* monoclinic MnVF5 [C2/c, monoclinic]: r2SCAN+U net spin moment 1.00 μB per atom
* monoclinic SnGeO3 [P21/c, monoclinic], electron carriers: r2SCAN with spin–orbit coupling Seebeck coefficient α for a doping density of 1e+18/cm³ at 300 K -431 μV/K, Seebeck coefficient α for a doping density of 1e+19/cm³ at 300 K -238 μV/K, Seebeck coefficient α for a doping density of 1e+20/cm³ at 300 K -83 μV/K, Seebeck coefficient α for a doping density of 1e+21/cm³ at 300 K -27 μV/K